Calculated properties

BLYP predicts that orthorhombic Sc3Ni (Cmcm) (remark: doubtful: it includes the strain energy of another functional's geometry) has a ΔE_f of -0.3 eV atom⁻¹. rVV10 gives tetragonal CFN (I4mm) a ΔE_f of -0.1 eV atom⁻¹. DFT-PBEsol gives trigonal Ge3Sn4 (P-3m1) a ΔE_f of 0.1 eV atom⁻¹. DFT-r2SCAN predicts that tetragonal HfZrTiO6 (I4mm) has a ΔE_f of -3.5 eV atom⁻¹. DFT-HSE06 gives rhombohedral Mg2Fe3Ga (R-3m) a ΔE_f of 0.0 eV atom⁻¹. DFT-r2SCAN predicts that trigonal Ti6CO2 (P-31m) has a ΔE_f of -1.6 eV atom⁻¹. vdW-DF2 gives tetragonal NiCo3 (P4/mmm) a ΔE_f of 0.1 eV atom⁻¹. DFT-PBEsol gives orthorhombic In3GaN3Sb (Amm2) a ΔE_f of 0.2 eV atom⁻¹.